Computed values

r²SCAN shifted to the HSE06 gap run on SrTb2S4 (Pnma) finished: refractive index n along [100] at λ = 589 nm = 2.43, refractive index along the b axis at 589 nm = 2.49, refractive index along the c axis at 589 nm = 2.48
r²SCAN+rVV10 shifted to the HSE06 gap run on C24H30O18P6Tb2 (#2) finished: refractive index at 589 nm at 27° to the c axis = 1.62, refractive index at 589 nm for light polarized at 54° to b = 1.72, refractive index at 589 nm in another direction 54° from the b axis = 1.83
r²SCAN shifted to the HSE06 gap run on erbium copper tin sulfide Er3CuSnS7 (#173) finished: refractive index for 589 nm light polarised normal to the c axis = 2.79, refractive index along the c axis at 589 nm = 2.77
r²SCAN+rVV10 shifted to the HSE06 gap run on C16H16N6O12 (#2) finished: n (λ = 589 nm, E at 12° to a) = 1.51, refractive index at 589 nm at 37° to the c axis = 1.92, refractive index at 589 nm for light polarized at 49° to b = 1.93
r²SCAN+U shifted to the HSE06 gap run on barium manganese iron fluoride BaMnFeF7 (#15) finished: n (λ = 589 nm, E at 29° to a) = 1.60, refractive index at 589 nm at 28° to the c axis = 1.64, refractive index along the b axis at 589 nm = 1.65
r²SCAN+rVV10 shifted to the HSE06 gap run on potassium sodium cerium chloride KNa2CeCl8 (#10) finished: refractive index n along [100] at λ = 589 nm = 1.35, refractive index along the c axis at 589 nm = 1.81, refractive index along the b axis at 589 nm = 1.82
r²SCAN+rVV10 shifted to the HSE06 gap run on NaAg2SnCl8 (P2/m) finished: refractive index along the b axis at 589 nm = 1.84, refractive index (589 nm, nearly ⊥ bc plane) = 2.04, refractive index at 589 nm at 10° to the c axis = 2.04
r²SCAN+rVV10 shifted to the HSE06 gap run on cesium lanthanum bismuth selenide Cs3LaBi2Se6 (#12) finished: RI (λ = 589 nm, ⊥ ab plane) = 2.79, refractive index along the b axis at 589 nm = 3.08, refractive index n along [100] at λ = 589 nm = 3.09
r²SCAN shifted to the HSE06 gap run on sodium lead hafnium sulfide Na2Pb3HfS6 (#12) finished: refractive index along the b axis at 589 nm = 2.98, n (λ = 589 nm, E at 5° to a) = 3.03, index of refraction at 589 nm almost perpendicular to the ab-plane = 3.30
r²SCAN shifted to the HSE06 gap run on lithium technetium gallium hydride Li2TcGaH6 (#8) finished: refractive index along the b axis at 589 nm = 2.01, refractive index (589 nm, nearly ⊥ bc plane) = 2.03, refractive index at 589 nm at 3° to the c axis = 2.71
r²SCAN shifted to the HSE06 gap run on TbSmO2Te (#107) finished: refractive index for 589 nm light polarised normal to the c axis = 2.79, refractive index along the c axis at 589 nm = 2.46
r²SCAN+rVV10 shifted to the HSE06 gap run on C10H8F6N8O (#9) finished: refractive index at 589 nm at 40° to the c axis = 1.46, refractive index along the b axis at 589 nm = 1.78, n (λ = 589 nm, E at 38° to a) = 1.83
r²SCAN+rVV10 shifted to the HSE06 gap run on AmKSiS4 (#4) finished: index of refraction at 589 nm almost perpendicular to the ab-plane = 2.22, refractive index along the b axis at 589 nm = 2.44, n (λ = 589 nm, E at 3° to a) = 2.61
r²SCAN+rVV10 shifted to the HSE06 gap run on ZrGeTeSe3 (Cmc21) finished: refractive index n along [100] at λ = 589 nm = 2.71, refractive index along the b axis at 589 nm = 3.33, refractive index along the c axis at 589 nm = 3.79
r²SCAN+U+rVV10 shifted to the HSE06 gap run on cesium nickel oxide Cs2NiO2 (#139) finished: refractive index for 589 nm light polarised normal to the c axis = 1.74, refractive index along the c axis at 589 nm = 2.01
r²SCAN+rVV10 shifted to the HSE06 gap run on C13H10N2O4 (#4) finished: refractive index at 589 nm at 21° to the c axis = 1.80, refractive index along the b axis at 589 nm = 1.85, n (λ = 589 nm, E at 23° to a) = 1.93
r²SCAN shifted to the HSE06 gap run on RbPO3 (P21/c) finished: refractive index along the b axis at 589 nm = 1.54, n (λ = 589 nm, E at 54° to a) = 1.54, refractive index at 589 nm at 31° to the c axis = 1.56
r²SCAN+rVV10 shifted to the HSE06 gap run on sodium silver tin bromide NaAgSnBr6 (#149) finished: refractive index for 589 nm light polarised normal to the c axis = 2.08, refractive index along the c axis at 589 nm = 2.03
r²SCAN+U shifted to the HSE06 gap run on cadmium nickel oxide CdNi4O8 (#166) finished: refractive index for 589 nm light polarised normal to the c axis = 3.04, refractive index along the c axis at 589 nm = 2.52
r²SCAN+rVV10 shifted to the HSE06 gap run on ordered RbLiSe0.5S0.5 (#99) finished: refractive index for 589 nm light polarised normal to the c axis = 2.02, refractive index along the c axis at 589 nm = 2.03
r²SCAN shifted to the HSE06 gap run on UAc2As2N2 (#12) finished: refractive index (589 nm, nearly ⊥ bc plane) = 3.37, refractive index at 589 nm at 9° to the c axis = 3.94, refractive index along the b axis at 589 nm = 4.26
r²SCAN shifted to the HSE06 gap run on barium niobium oxide Ba7Nb3O15 (#1) finished: refractive index at 589 nm at 3° to the c axis = 2.04, refractive index at 589 nm for light polarized at 12° to b = 2.07, refractive index (589 nm, nearly ⊥ bc plane) = 2.18
r²SCAN+U shifted to the HSE06 gap run on strontium cobalt oxide Sr2Co2O5 (#8) finished: refractive index at 589 nm at 4° to the c axis = 2.08, refractive index (589 nm, nearly ⊥ bc plane) = 2.19, refractive index along the b axis at 589 nm = 2.22
r²SCAN shifted to the HSE06 gap run on francium lithium sulfide FrLi3S2 (#12) finished: refractive index along the b axis at 589 nm = 2.00, refractive index (589 nm, nearly ⊥ bc plane) = 2.01, refractive index at 589 nm at 8° to the c axis = 2.04
r²SCAN shifted to the HSE06 gap run on SrPtO3 (P63mc) finished: refractive index for 589 nm light polarised normal to the c axis = 2.12, refractive index along the c axis at 589 nm = 2.43
r²SCAN shifted to the HSE06 gap run on K3NpO4(OH)2·2H2O (#14) finished: refractive index at 589 nm at 43° to the c axis = 1.61, refractive index along the b axis at 589 nm = 1.74, n (λ = 589 nm, E at 14° to a) = 1.78
r²SCAN+U shifted to the HSE06 gap run on RhMoO4 (I41md) finished: refractive index for 589 nm light polarised normal to the c axis = 3.82, refractive index along the c axis at 589 nm = 4.40
r²SCAN+rVV10 shifted to the HSE06 gap run on MoO2F2 (#63) finished: refractive index n along [100] at λ = 589 nm = 2.27, refractive index along the b axis at 589 nm = 2.02, refractive index along the c axis at 589 nm = 1.88
r²SCAN+rVV10 shifted to the HSE06 gap run on PdC10N2H8I2Cl2 (#2) finished: refractive index (589 nm, nearly ⊥ bc plane) = 1.76, refractive index at 589 nm for light polarized at 5° to b = 1.98, refractive index at 589 nm at 11° to the c axis = 2.17
r²SCAN+U shifted to the HSE06 gap run on sodium uranium bromide NaUBr5 (#15) finished: refractive index at 589 nm at 55° to the c axis = 1.79, refractive index along the b axis at 589 nm = 1.86, n (λ = 589 nm, E at 30° to a) = 1.87
r²SCAN shifted to the HSE06 gap+SOC run on Tl2CsIF2 (#11) finished: refractive index along the b axis at 589 nm = 2.06, n (λ = 589 nm, E at 36° to a) = 2.11, refractive index at 589 nm at 47° to the c axis = 2.23
r²SCAN shifted to the HSE06 gap run on rubidium platinum oxide Rb3Pt2O4 (#63) finished: refractive index n along [100] at λ = 589 nm = 2.14, refractive index along the b axis at 589 nm = 1.80, refractive index along the c axis at 589 nm = 0.02